Task: estimate the RPBE on r2SCAN geometries result for vacancy-assisted Fe migration in cubic ScAl (space group Pm-3m, #221) (substituting for Sc, as a complex with a vacant Sc site) (remark: not checked against measurements; may not be converged with the cell's size).
Answer: solute-vacancy binding energy (positive if they attract) 0.20 eV

Q: What does r2SCAN+rVV10//rev-vdW-DF2 give for the reaction Ru(CH2CHCHCH2)(PhEt)* → Ru(CH2CHCCH2)(PhEt)* + H* on Ru(10-15) precovered with 1.2 PhEt per nm² (1.69 nm² cell, PhEt: ethylbenzene) (remark: the same calculation in rev-vdW-DF2 missed its lab check on clean surfaces' barriers; it binds differently on the clean surface)?
A: The energy of the transition state less that on the clean surface, both relative to the gas is -0.42 eV.

Q: What does r²SCAN give for a Si vacancy with added H near the interface of SiO2 on Si0.75Ge0.25(001) strained to Si (0.9 Å from interface 1 on the Si$_{0.75}$Ge$_{0.25}$ side) (remark: one site in one model; the passivant doesn't stay bonded at the defect; the defect moves or rebonds away from this site; includes a wider rearrangement of the stack; the same calculation in HSE06 missed its lab check)?
A: The transition level above valence band of Si0.75Ge0.25 (0/-1) is 0.46 eV.

Task: estimate the HSE result for a Be–Li defect pair ($\mathrm{Be_{Ga}}$–$\mathrm{Li_{Ga}}$) in monoclinic Ga$_{2}$O$_{3}$ (charge -2, spin 1/2, on the Ga site with 4 O at a mean 1.84 Å and the Ga site with 6 O at a mean 2.00 Å, about C1 symmetry, nucleus: O with 1 Be at 1.66 Å and 2 Ga at 1.93 Å, 2.6 Å from the atom with the most spin).
Answer: net p spin on the atom (in its PAW sphere) 0.037 electrons

Task: estimate the r2SCAN+rVV10 result for the band of the Si-C stretch of CH3 bonded to Si (one mode per cell) at the reacting site after the step SiH3CH3(g) → SiH3* + CH3* (at two bonded surface atoms (bare Si and bare Si)) on otherwise H-passivated (110) surface of Si (supercell cross-section 1.3 nm²) (remark: the product may have lower forms).
Answer: mean length of the stretching bonds 1.890 Å and Cartesian force constant between the bond's two atoms (along the bond) 12.6 eV/Å²

Q: What does r2SCAN+rVV10 give for the band of the antisymmetric Hf-N stretch of NH2 bonded to Hf (mixed with the motion of the slab's own bonds; the higher in wavenumber of 2 such; one mode per cell) at the reacting site after the step N-H* + N-Hf(NH2)3* → (N)2Hf(NH2)2* + NH3 (earlier: HfCl4 binds at N-H and loses Cl as HCl, then NH3 replaces the grafted group's Cl with NH2, releasing HCl (three times)) on β-Si$_{3}$N$_{4}$(0001) with NH$_{2}$ and NH coverages of 6.0 and 6.0 nm⁻² (supercell cross-section 1.5 nm²) (remark: the product may have lower forms)?
A: The mean length of the stretching bonds is 2.096 Å and the Cartesian force constant between the bond's two atoms (along the bond) is 13.2 eV/Å².

Q: What does PBEsol on r2SCAN geometries give for Re at the W position in cubic WN (space group Pm-3m, #221) (chemical potentials bounded by the elemental phases or spontaneous vacancy formation, competing compounds not considered) (remark: not checked against measurements)?
A: The solution energy (W-rich, Re from bulk Re) is 0.73 eV and the solution energy (N-rich, Re from bulk Re) is -0.36 eV.

Task: estimate the RPBE//rev-vdW-DF2 result for the reaction Al(CH3CH(CH2)CH3)2(CH2CHCH2)* → Al(CH3CH(CH2)CH3)(CH2CHCH2)* + CH3CH(CH2)CH3* on Al-terminated Ni2Al3(10-11) (remark: this method puts whole depositions too far uphill).
Answer: reaction energy (each species adsorbed separately) -0.70 eV

Q: What does harmonic transition-state theory on rev-vdW-DF2 give for the reaction Ni(CH2CHCH2)(Cp)* → Ni(CH2CHCH)(Cp)* + H* on Si-terminated NiSi2(111) precovered with 2.6 N(CH3)2 per nm² (cell cross-section 1.15 nm^2) (remark: this method missed its lab check on clean surfaces' barriers; may be too fast, as any rise to the separated fragments isn't counted)?
A: The log10 of the forward rate constant in s⁻¹ (200 °C) is 0.8, the log10 of the forward rate constant in s⁻¹ (300 °C) is 3.0, the log10 of the forward rate constant in s⁻¹ (400 °C) is 4.6 and the log10 of the reaction probability per collision from the gas (300 °C, if the layer doesn't block it) is -4.9.

Q: What does transition-state theory on rev-vdW-DF2//r2SCAN+rVV10 give for the reaction La-O-H* + Sn(NMe2)4 → La-O-Sn(NMe2)3* + HNMe2 (next cycle's ligand exchange; following O-H* + LaCp3 → O-La(C5H5)2* + CpH and then O-La(C5H5)2* + H2O → O-La(C5H5)(OH)* + CpH and then O-La(C5H5)(OH)* + H2O → O-La(OH)2* + CpH; the grafted La is bonded to two O and two OH of the surface) on α-cristobalite SiO2(101) with 4.9 single silanols per nm² (1.63 nm² cell) (remark: r2SCAN+rVV10 missed its lab check on barriers; the products lie above the transition state; the reference surface relaxed to a lower form; the starting fragment isn't quite the equation's)?
A: The log10 of the rate constant of crossing the barrier in s⁻¹ (from the adsorbed state, 100 °C) is 11.4, the log10 of the rate constant of crossing the barrier in s⁻¹ (from the adsorbed state, 200 °C) is 11.4, the log10 of the rate constant of crossing the barrier in s⁻¹ (from the adsorbed state, 300 °C) is 11.5 and the log10 of the rate constant of crossing the barrier in s⁻¹ (from the adsorbed state, 400 °C) is 11.5.

Q: What does r2SCAN+rVV10//rev-vdW-DF2 give for Cu(dmap)2 adsorbed on Al-terminated θ-CuAl2(001) precovered with 10.9 O per nm² (1.83 nm² cell, dmap: 1-dimethylamino-2-propoxide) (remark: the same calculation in rev-vdW-DF2 missed its lab check on clean surfaces; the surface itself rearranges; the layer rearranges into a higher form than its reference, and a lower one may exist; an adsorbed state may be short-lived; it may split as it lands; a bond is so stretched that an adsorbate may be little more than its pieces; the layer has a lower arrangement that the search missed; the clean surface was searched harder than the layer; it binds differently on the clean surface)?
A: The change in adsorption energy from the clean surface (positive if weaker) is 1.17 eV.

Q: What does ωB97M-V/C-PCM//B3LYP-D4 give for the aqueous cleavage of the Si-N bond of SiF3-NHSiF3 (a cluster model of silicon nitride) by HF (3 further explicit waters, etchant at 1 mol/L, associative path) (remark: this method missed its lab check; ωB97M-V's Si-N barriers are far below those from measured etch rates)?
A: The Gibbs energy barrier at 25 °C (largest rise from the reactants or any minimum reached first) is 31.7 kJ/mol and the log10 of the Eyring rate per bond in s⁻¹ (25 °C, 1 mol/L of etchant) is 7.2.

Task: estimate the r²SCAN result for Pt on Hf's site at the I2 stacking fault on (0001) in hexagonal Hf (space group P6$_{3}$/mmc, #194) (remark: not checked against measurements; a lower structure may be missing).
Answer: segregation energy (on the site nearest the fault plane, negative if bound) -0.245 eV and segregation energy (on the lowest site near the fault, negative if bound) -0.292 eV

Q: What does rev-vdW-DF2 give for an ordered monolayer of the alkyne C8H6 (R-C≡CH → RCC* + ½ H2, R = phenyl) on clean iridium (111) surface (4.49 molecules per square nanometre, with 2 in the computational cell) (remark: not checked against measurements)?
A: The work function of the uncoated surface is 5.79 eV.

Task: estimate the r²SCAN result for a N–N defect pair ($\mathrm{N_{O}}$–$\mathrm{N_{O}}$) in sinoite (Si$_{2}$N$_{2}$O) (minimum-energy configuration at every charge state) (remark: the supercell may bias an open shell's anisotropy; not checked against measurements).
Answer: lowest principal value of the elastic dipole (positive if it expands the crystal) (charge +1, Fermi level at the valence band top) 2.8 eV, middle principal value of the elastic dipole (positive if it expands the crystal) (charge +1, Fermi level at the valence band top) 3.0 eV and highest principal value of the elastic dipole (positive if it expands the crystal) (charge +1, Fermi level at the valence band top) 14.4 eV

Task: estimate the HSE result for B at the S position in triclinic ordered GeSe$_{0.75}$S$_{0.25}$ (space group P-1, #2) (ordered phase of the alloy).
Answer: distance from the B atom to its nearest neighbour, Se (charge +3) 2.03 Å and displacement of the B atom from the lattice site (charge +3) 1.96 Å

Q: What does DD-r2SCAN give for a C–Ca defect pair ($\mathrm{C_{N}}$–$\mathrm{Ca_{Al}}$) in wurtzite AlN (space group P6$_{3}$mc, #186) (minimum-energy configuration at every charge state) (remark: not checked against measurements)?
A: The relaxation volume (charge -1, Fermi level at the valence band top) is 15.9 Å³, the relaxation volume (charge -1, Fermi level at the conduction band bottom) is 8.9 Å³, the slope of the formation energy with tensile biaxial strain in the (001) plane (charge -1, Fermi level at the valence band top) is -537 meV/% and the slope of the formation energy with tensile strain under uniaxial stress along [100] (charge -1, Fermi level at the valence band top) is -191 meV/%.

Task: estimate the r2SCAN+rVV10//rev-vdW-DF2 result for the reaction TiCl4* → TiCl3* + Cl* on Al-terminated Al3Ti(110) precovered with 17.9 Ti per nm² (1.4 nm² cell) (remark: the same calculation in rev-vdW-DF2 missed its lab check on clean surfaces' barriers; the surface itself rearranges).
Answer: energy of the transition state relative to the gas-phase reactant -7.11 eV and energy of the transition state less that on the clean surface, both relative to the gas -5.16 eV

Task: estimate the DD-PBE0 on r2SCAN geometries result for gallium interstitial in amorphous Ta$_{2}$O$_{5}$ (energetically preferred site of each cell, arithmetic mean over cells) (remark: not checked against measurements; a learned potential made the glass; a charge between them is left out, as it didn't stay on the guest).
Answer: transition level above valence band (+3/+1) 3.87 eV

Q: What does ωB97M-V//ωB97X-D3(BJ) give for gaseous ScCl2(NHtBu) (name: (tert-butylamido)dichloroscandium)?
A: The Sc 3d share of the extra electron's orbital in the relaxed anion is 57 %, the Sc 4s share of the extra electron's orbital in the relaxed anion is 28 %, the share of the extra electron's orbital in the relaxed anion that lies outside the free atoms' occupied shells is 15 % and the root-mean-square radius of the extra electron's orbital in the relaxed anion is 1.7 Å.

Task: estimate the B3LYP-D4/C-PCM result for the fourth intermediate in the aqueous cleavage of the Si-N bond of Si(NH2)(OH)2-N(SiH3)2 (a cluster model of silicon nitride) by HO2⁻ (keeping its O-O bond) (3 further explicit waters, etchant at 1 mol/L, associative path; at this point: adduct).
Answer: Si-N distance (bond to the leaving group) 2.117 Å

Task: estimate the ωB97M-V//ωB97X-D3(BJ) result for the gas-phase abstraction Ir(acac)3 + CH3 → Ir(CH3C(O)CHC(CH2)O)(acac)2 + CH4 (acac: acetylacetonate) (remark: this method missed its lab check on activation energies).
Answer: activation enthalpy at 298 K (from separated reactants, doublet path) 37.8 kJ/mol

Task: estimate the DD-PBE0 on HSE06 geometries result for P on N's site next to interstitial Be in wurtzite GaN (space group P63mc) (charge +1, spin 1/2, about Cs symmetry, nucleus: Ga with 4 N at 1.93 to 1.94 Å, 4.57 Å from the atom with the most spin) (remark: this charge is never the stable one; the isotropic part lacks core polarization).
Answer: isotropic ⁶⁹Ga hyperfine coupling a 56.8 MHz and axial ⁶⁹Ga hyperfine coupling b (A∥ = a + 2b) 2.44 MHz

Task: estimate the HSE06 on r2SCAN geometries result for a Zn atom (with a share of the trapped electrons; neighbours O at 1.94 and 1.99 Å; nearest metal Zn at 2.38 Å; 1.77 Å from the defect) at an O vacancy (charge 0; the missing O was bonded to 4 Zn; nearest metals Zn at 1.8 Å, Zn at 1.8 Å, Zn at 1.9 Å, Zn at 3.0 Å and Ga at 3.3 Å) in amorphous Ga-Zn oxide (Ga:Zn = 1:1) (remark: such values missed their lab check; a learned potential made the glass).
Answer: quadrupole coupling C_Q of ⁶⁷Zn 43.5 MHz and field-gradient asymmetry η 0.63

Q: What does r2SCAN+rVV10 give for a shorted capacitor of tetragonal (P4mm) PbTiO3 (001) between NbO2-ended SrNbO3(001) electrodes (17 cation planes thick, ending in PbO, cubic perovskite SrNbO3 strained to fit the film, started as one domain, polarity named as it started, planes counted from the interface that the polarization points away from) (remark: not checked against measurements; the film split into two opposed domains, so its polarization and field are only means; the relaxation didn't fully converge)?
A: The density of states at the Fermi level in cation plane 7 is 0.012 per eV per cation, the density of states at the Fermi level in cation plane 8 is 1.3 per eV per cation, the density of states at the Fermi level in cation plane 9 is 0.016 per eV per cation, the density of states at the Fermi level in cation plane 10 is 1.7 per eV per cation, the density of states at the Fermi level in cation plane 11 is 0.016 per eV per cation and the density of states at the Fermi level in cation plane 12 is 1.6 per eV per cation.

Task: estimate the HSE06 (partly with r2SCAN force constants) + T-matrix result for Sb at the Zr position in baddeleyite (ZrO$_{2}$) (defect charge of +1) (remark: not checked against measurements; the defect's scattering is probably a little low; a charged defect's resonance can depend on the cell's size; the host's anharmonic force constants fit less well than usual).
Answer: lowest resonant phonon-scattering frequency (sharp or broad, from the scattering phase shifts) 6.5 THz

Q: What does r2SCAN+rVV10//rev-vdW-DF2 give for SiBr$_{2}$N(CH$_{3}$)$_{2}$ adsorbed on the (131) surface of C54-phase TiSi$_{2}$ with mixed Si/Ti termination (lattice parameters a < b < c) (remark: the same calculation in rev-vdW-DF2 missed its lab check; a bond is so stretched that an adsorbate may be little more than its pieces; some starts fell apart, so it may be short-lived)?
A: The formation energy (against CH4(g), NH3(g), SiH4(g), HBr(g) and H2(g)) is -2.40 eV.

Q: What does RPBE//rev-vdW-DF2 give for the reaction Pt(CO)* → Pt* + CO* on Si-terminated PtSi(011) (axes b < a < c) precovered with 12.7 Pt per nm² (cell cross-section 1.58 nm^2) (remark: the layer has a lower arrangement that the search missed; the barrier may be too high, as the path starts above the reactants' lowest state; the surface itself rearranges; counts from the reactant's rearranged layer; the top may be too high, as its layer is in a higher form than the reactant's; the layer is metastable)?
A: The energy of the transition state less that on the clean surface, both relative to the gas is -0.89 eV.

Task: estimate the r2SCAN+rVV10 result for a MoSSe homobilayer with atomic sequence Se-Mo-S-S-Mo-Se from the bottom, stacked midway between AbA BcB and AbA CaC (biaxial strain of -4%, stacking sequence read from the bottom up, capital letters denote anions) (remark: not checked against measurements).
Answer: energy relative to AbA BcB stacking 13.54 meV per unit cell and interlayer spacing between the facing atomic planes 3.234 Å

Q: What does PBEsol (partly with r2SCAN force constants) + T-matrix and Boltzmann transport give for Au at the In position in rhombohedral ZnInGaO$_{4}$ (space group R3m, #160) (ordered structure, charge state +2, phonon-carrier scattering neglected, directionally averaged) (remark: the same calculation in r2SCAN missed its lab check on dopants that give free carriers; the defect's scattering is probably a little low; the change in the bonds probably reaches beyond the atoms calculated; the real, disordered material conducts heat much less well)?
A: The threshold defect concentration (lowering the lattice thermal conductivity at 300 K by 50%) is 9e+20 cm⁻³.

Task: estimate the LAK on r2SCAN geometries result for an In atom (neighbours O at 2.03, 2.13, 2.15, 2.20 and 2.21 Å; nearest metal Ga at 2.96 Å; 4.95 Å from the defect) at an O vacancy holding one H (charge 0; as H on metal; the missing O was bonded to 1 In, 1 Ga and 1 Zn; nearest metals Ga at 2.1 Å, Zn at 2.2 Å, In at 2.5 Å, Zn at 3.0 Å and Zn at 3.5 Å) in amorphous In-Ga-Zn oxide (In:Ga:Zn = 4:2:3) (remark: not checked against measurements; a learned potential made the glass; it may ionize in a larger cell; the isotropic part lacks core polarization; this form is never the stable one in HSE06).
Answer: isotropic ¹¹⁵In hyperfine coupling 121 MHz, principal ¹¹⁵In hyperfine value (smallest in size) 112 MHz, principal ¹¹⁵In hyperfine value (middle in size) 112 MHz and principal ¹¹⁵In hyperfine value (largest in size) 140 MHz

Q: What does r2SCAN+rVV10//rev-vdW-DF2 give for loss of one Cl atom from adsorbed AlClI$_{2}$ to the surface, forming AlI$_{2}$* and Cl*, on Al-terminated NiAl(100) (remark: this method puts whole depositions too far uphill; an adsorbate has partly split)?
A: The reaction energy (each species adsorbed separately) is -0.03 eV.